Calculated properties

According to r²SCAN+rVV10, a short-circuited Pt(111)/wurtzite Al₀.₆₇Sc₀.₃₃N(0001)/Pt(111) capacitor (8 cation planes thick, ordered alloy with zigzag chains of the rarer cation, fcc Pt strained to fit the film, abrupt single-domain model, with 2/3 N added for each outermost cation at its top interface, polarized away from the top interface, at the interface that the polarization points away from) (remark: not checked against measurements; an electrode reconstructed) has a distance from the film's outermost cations to the electrode's first plane of 3.21 Å, a buckling of the electrode's first plane of 0.91 Å, a Bader charge of the nearer half of the electrode of 3.84 e/nm², a mean Bader charge of the film's outermost N of -1.28 e and a greatest height of the film's N beyond its outermost cations of 2.34 Å.
At the PBEsol on HSE06 geometries level, a complex of an O-site vacancy and an O-site vacancy (V_O–V_O) in A-La₂O₃ (charge -3, spin 3/2, on the O site with 4 La at a mean 2.39 Å and the O site with 4 La at a mean 2.39 Å, about C2h symmetry, nucleus: La with 7 O at 2.37 to 2.78 Å, 3.8 Å from the atom with the most spin, mean of 2 alike) (remark: hardly checked against measurements for such a metal; the ground state is unsure; the orbital term is left out, and may be large; the isotropic part lacks core polarization) shows an isotropic ¹³⁹La hyperfine coupling a of -18.2 MHz and an axial ¹³⁹La hyperfine coupling b (A∥ = a + 2b) of -1.45 MHz.
At the RPBE//r²SCAN+rVV10 level, 4H-SiC(0001), with one H on each top Si atom, after adsorbing 4.1 HF per nm² (lateral cell area of 0.98 nm²) (remark: a rebuilt layer, which a real surface needn't reach; on the hexagonally stacked one of this polytype's two terraces; r2SCAN+rVV10 missed its lab check on level shifts) shows a shift of the vacuum level from the unmodified surface (against the potential deep in the slab) of 0.39 eV.
At the r²SCAN+rVV10 level, antimony cluster (n = 3) on a monolayer WSe₂ support (lowest-energy flat-lying configuration) shows a shortest Sb-Sb distance within the cluster of 2.71 Å, a shortest distance to a surface Se atom of 3.59 Å, a net Bader charge on the cluster of 0.09 e, a net Hirshfeld spin moment on the cluster of 0.8 μB and an adhesion energy against the free cluster frozen in this shape (positive if bound) of 0.61 eV.
According to r²SCAN+rVV10, one platinum atom on a free-standing graphene sheet with a 21.8° tilt boundary of 5- and 7-membered carbon rings (remark: not checked against measurements; assumes that the spin changes freely) has a barrier to pass through the sheet from where it lands of 4.98 eV.
At the r²SCAN-D4//ωB97X-D3(BJ) level, gaseous MnCl(CO)4 (name: tetracarbonylchloromanganese) (remark: not checked against measurements; the double hybrid and the other functionals disagree) shows a vertical ionization energy of 9.00 eV.
According to LAK on r²SCAN geometries, an O vacancy (charge +1; the missing O was bonded to 2 In and 2 Ga; nearest metals In at 2.0 Å, Ga at 2.1 Å, Ga at 2.3 Å, In at 2.6 Å and Zn at 2.9 Å) in amorphous InGaZnO4 (remark: not checked against measurements; a learned potential made the glass; it may ionize in a larger cell; this form is never the stable one in HSE06) has a standard deviation of the whole ESR pattern from In, Ga and H hyperfine splittings of 182.4 mT, a standard deviation of the whole ESR pattern from In, Ga and H hyperfine splittings (without the nucleus that adds most) of 22.8 mT and a participation ratio of the spin (as a share of a cell of about 170 atoms) of 0.071.
At the DFT-r2SCAN level, a freestanding 1.49-nm-thick (0001)-oriented thin film of hexagonal Ru (P6₃/mmc) (decomposed using atomic-sphere projections, conduction along [112̄0] at 300 K, film of 7 atomic planes) shows a share of the ballistic conductance (layer 1 from the top) of 18.6 %, a share of the ballistic conductance (layer 2 from the top) of 11.6 %, a share of the ballistic conductance (layer 3 from the top) of 13.1 % and a share of the ballistic conductance (layer 4 from the top) of 13.6 %.
At the r²SCAN+rVV10 level, the reaction AsH3(g) → AsH2* + H* (dissociative adsorption) at two bonded surface atoms (bare Ge and bare Ge) on otherwise H-saturated Ge(110) (1.36 nm² slab cell) shows a length of the new As-Ge bond in the product of 2.45 Å and a length of the new H-Ge bond in the product of 1.54 Å.
At the rev-vdW-DF2//r²SCAN+rVV10 level, tBuOH adsorbed on α-cristobalite SiO2(101) with 4.9 single silanols per nm² (intact molecule, surface coverage 0.61 nm^-2) (remark: the same calculation in r2SCAN+rVV10 missed its lab check) shows an adsorption energy (negative if bound) of -0.91 eV.
According to ωB97X-D3(BJ), gaseous ReO2Cl⁻ (doublet, anion of: chlorodioxorhenium) has a Re-O distance (center to ligand) of 1.712 Å, a Re-Cl distance of 2.308 Å, a Cl-Re-O angle of 118 degrees and a O-Re-O angle of 124 degrees.
At the r²SCAN+rVV10 level, SrTiO₃ (perovskite, 4 f.u. cell, 1 Y in place of Ti, 1 F in place of O) (stress-free P1 structure, lowest-energy arrangement identified) (remark: not checked against measurements) shows an effective coordination number of Ti of 5.2, a largest displacement of Ti from its ideal site of 0.22 Å, a mean bond length of Y of 2.192 Å, a shortest bond of Y of 2.157 Å, an effective coordination number of Y of 6 and a largest displacement of Y from its ideal site of 0.10 Å.
At the B2GP-PLYP-D3(BJ)//ωB97X-D3(BJ) level, the OH⁺ + AlF(OH) + 2e⁻ fragmentation channel of gas-phase AlF(OH)₂ under electron impact (remark: not checked against measurements) shows a thermochemical threshold energy at 0 K of 18.39 eV.
According to B2GP-PLYP-D3(BJ)//ωB97X-D3(BJ), the gas-phase dissociative electron attachment e⁻ + In(OiPr) → In + OiPr⁻ (remark: not checked against measurements) has a thermochemical threshold energy at 0 K of 1.82 eV.
According to DFT-r2SCAN, a freestanding 0.64-nm-thick (001)-oriented thin film of orthorhombic titanium silicide (TiSi₂) (Fddd) (a < b < c, 3 atomic layers thick, ordered N adlayer on the top surface at 5.1 atoms/nm²) (remark: this method missed its lab check on elements' work functions) has a work function (mean of the top and bottom faces) of 4.04 eV.
According to DFT-PBEsol, rutile TiO2 with 2 Ga for Ti and 1 O vacancy in 8 formula units (lowest arrangement found, (001) film at 0% biaxial strain, space group P1, the ideal rutile cell's axes a ≤ b, single domain at 0 K and fixed strain) (remark: the same calculation in r2SCAN+rVV10 missed its lab check; functionals disagree on whether it's polar; the cell is polar, so this may be a frozen ferroelectric's response; undoped rutile TiO2 comes out much too soft) has a permittivity between fields of ±1 MV/cm (normal to the film) of 59.2, a polarization induced by 1 MV/cm (normal to the film, in the stiffer sense) of 5.07 μC/cm² and an energy density stored at 1 MV/cm (normal to the film, in the stiffer sense) of 2.51 J/cm³.
According to r²SCAN ΔSCF on r²SCAN+rVV10 geometries, a surface Ti atom (bonded to 4 O, and to 2 F of the adsorbate; 0.6 Å below the adsorbate-free surface's top heavy atom) beside reacted F2 (split into 2 × F (on Ti)) on clean anatase TiO₂(101) (0.86 nm⁻² coverage) (remark: its lab check passed, but had no case like this; other products may be lower; less sure for a transition metal in a compound) has an initial-state part of the Ti 2p3/2 shift (relative to the substrate's own line) of 0.26 eV.
According to scalar-relativistic r²SCAN, a neutral Li atom interacting with a neutral Te atom in vacuum (for the lowest-energy unrestricted determinant found) has a net number of unpaired spins (0.1 Å apart) of 1, a net number of unpaired spins (0.125 Å apart) of 1, a net number of unpaired spins (0.15 Å apart) of 1, a net number of unpaired spins (0.2 Å apart) of 1, a net number of unpaired spins (0.25 Å apart) of 1 and a net number of unpaired spins (0.3 Å apart) of 1.
According to transition-state theory on r²SCAN+rVV10, Mo(CO)6 adsorbed on a full inhibitor layer of methanesulfonic acid (bound by MeSO3H → CH3SO3* + ½ H2; 5.9 per nm²) on bare Mo(110) slab (lateral cell area: 1.54 nm²) (remark: not checked against measurements; with estimated vibrations) has a Arrhenius activation energy of molecular desorption (250 °C) of 0.38 eV, a log10 of the prefactor of molecular desorption in s⁻¹ (250 °C) of 16.4, a log10 of the rate constant of molecular desorption in s⁻¹ (150 °C) of 11.9 and a log10 of the rate constant of molecular desorption in s⁻¹ (250 °C) of 12.8.
According to DFT-r2SCAN, interfacial Ag in the Cu(111)/Si₃N₄(0001) coincidence interface (beta polymorph of Si₃N₄) (0.50 nm² of interface per solute atom, surface cell ratio 9:1, relative rotation 0°, residual Si₃N₄ strain -0.3% / -0.3%) (remark: this method missed its lab check; an idealized interface, with no sites tried inside the Si3N4; may not be fully relaxed; the conductor would break within itself first; the fracture surfaces are metastable; includes a transfer of charge that parted faces wouldn't have) has a Rice-Wang change in the work of separation per solute atom (negative if embrittling) (solute on the Si3N4 fracture surface) of 0.27 eV and a change in the work of separation per area (solute on the Si3N4 fracture surface) of 0.09 J/m².
According to DFT-r2SCAN, the P21/c monoclinic phase of HfO₂ with Ti dopants occupying 6.25% of cation sites (epitaxial constraint: polar phase (001), biaxial strain -1%, orientation of lowest energy for this phase, 1 SQS, Hf₃₀Ti₂O₆₄) (remark: not checked against measurements) has a mean static permittivity (at fixed strain) of 18.4, a static permittivity normal to the film (at fixed strain, with its long axis along the film's normal and its twofold axis in the film's plane) of 15.5, a mean optical permittivity of 4.70, a lowest principal static permittivity (at fixed strain) of 14.9, a middle principal static permittivity (at fixed strain) of 19.9 and a highest principal static permittivity (at fixed strain) of 20.5.
According to vdW-DF2, HCl on W(110) bearing a (2×1) half layer of O at threefold sites (intact molecule, surface coverage 0.88 nm^-2) (remark: not checked against measurements; at best metastable, as a reacted form is lower in r2SCAN+rVV10) has an adsorption energy (negative if bound) of -0.26 eV.
At the r²SCAN on r²SCAN+rVV10 geometries level, an I atom (in HfI3; bonded to Hf, and to Hf of the surface; accepting 2 H bonds from O; one of 2 alike) of the adsorbed product of the step O-H* + HfI4 → O-HfI3* + HI on surface-hydroxylated m-HfO₂(1̄11) (2.3 OH_t and 2.3 OH_br per nm²) (0.76 nm⁻² coverage) (remark: the product may have lower forms) shows a Bader charge of I (ground state) of -0.62 e, a Bader charge of I (with the core hole, counting its charge) of 0.07 e, an adsorbate's gain of Bader electrons with the core hole (which overstates the charge transfer) of 0.23 and a range of the initial-state I 3d5/2 shifts over the like atoms (highest less lowest) of 0.17 eV.
According to PBEsol on rescaled r²SCAN geometries (VASP), As substituting for Ga at the (111) coherent twin boundary in cubic gallium arsenide (GaAs) (F4̄3m) (rotational twin, charge state 0) (remark: not checked against measurements) has a segregation energy (on the site nearest the fault plane, negative if bound) of -0.057 eV and a segregation energy (on the lowest site near the fault, negative if bound) of -0.121 eV.
According to B2GP-PLYP-D3(BJ)//ωB97X-D3(BJ), gaseous TiH2Cl (name: chlorodihydridotitanium) (remark: not checked against measurements) has a vertical ionization energy of 8.99 eV, an adiabatic ionization energy (the cation is rearranged) of 7.37 eV, a vertical electron affinity of 1.15 eV, an adiabatic electron affinity of 1.47 eV and an anion vertical detachment energy of 1.76 eV.
At the PBEsol ΔSCF on r²SCAN+rVV10 geometries level, a C atom (in C12H33HfN4; bonded to 3 H and C; 3.8 Å above the adsorbate-free surface's top heavy atom; one of 3 alike) of reacted Hf(NEtMe)4 (turned into C12H33HfN4 (with H from the slab, on O)) on non-crystalline Al₂O₃ carrying 7.2 OH per nm² of surface (0.45 nm⁻² coverage) (remark: not checked against measurements; one small patch, and a learned potential made the glass; the surface is metastable, as it has a lower form; other products may be lower) shows a core-level C 1s binding-energy shift (relative to C bonded to 3 H and C in gaseous Hf(NEtMe)4) of -0.05 eV.
According to DFT-r2SCAN, B at the coincidence interface of Ru(0001) with bcc Ta(110) (one solute atom per 0.76 nm², matched at 6:5 surface cells, rotated by 19.5°, Ta strained by 0.2% and -1.8%) (remark: this method missed its lab check; an idealized interface, with no sites tried inside the Ta; the conductor would break within itself first) has a Rice-Wang change in the work of separation per solute atom (negative if embrittling) (solute on the Ru fracture surface) of 0.02 eV and a change in the work of separation per area (solute on the Ru fracture surface) of 0.00 J/m².
According to DFT-r2SCAN, wurtzite AlN with In on 8.33% of the cation sites and Y on 8.33% of the cation sites (stress-free, one quasi-random Al40In4Y4N48 cell) has a static permittivity perpendicular to c (at fixed strain) of 8.82 and a static permittivity along c (at fixed strain) of 10.48.
At the transition-state theory on rev-vdW-DF2//r²SCAN+rVV10 level, bis(tert-butylimido)bis(dimethylamido)molybdenum adsorbed on amorphous Ta2O5 with 4.7 OH per nm² (1.27 nm² cell, gas at 10 Pa) (remark: not checked against measurements; a lower, reacted state exists; crowded by its periodic images; one patch of a glass that a learned potential made; the slab has a lower form) shows a log10 of the equilibrium fractional coverage by the intact molecule, ignoring reactions (250 °C) of -3.6.
At the PBEsol on HSE06 geometries level, Ta at a substitutional site (Ta_Si) in Si (charge -1, spin 1, about Td symmetry, nucleus: Si with 4 Si at 2.34 to 2.36 Å, 3.89 Å from the atom with the most spin, mean of 12 alike) (remark: the isotropic part lacks core polarization) shows an isotropic ²⁹Si hyperfine coupling a of -29.1 MHz and an axial ²⁹Si hyperfine coupling b (A∥ = a + 2b) of -0.58 MHz.
At the transition-state theory on rev-vdW-DF2//r²SCAN+rVV10 (no better than guessing on published processes) level, the initial uptake of HfCl4 after the inhibitor 1,3-diisopropylimidazol-2-ylidene (100 Pa; a full layer wherever it stays) on bare W(110) vs. amorphous Si₃N₄, NH₂ and NH densities 4.3 and 4.3 nm⁻² (precursor supplied at 10 Pa) (remark: this method missed its lab check on sticking probabilities; first steps on ideal surfaces, not a film's selectivity; one patch of a glass that a learned potential made; the slab has a lower form; this approach missed its lab check on selectivity; uptake on Si3N4 may be too high; uptake on W(110) may be too high) shows a log10 of the uptake rate on W(110) over that on Si3N4 (150 °C) of 0.0, a log10 of the uptake rate on W(110) over that on Si3N4 (250 °C) of 0.0 and a log10 of the uptake rate on W(110) over that on Si3N4 (350 °C) of -0.5.
At the ωB97X-D3(BJ) level, an intermediate of the gas-phase ligand exchange Cu(Me-amd) + BH3 → CuH + BH2N(C(CH3)(NCH3))(CH3) (singlet, with both the old and the new bonds; Me-amd: N,N'-dimethylacetamidinate) shows a B-N distance (bond that the reaction forms) of 1.55 Å and a B-N Mayer bond order (bond that the reaction forms) of 0.86.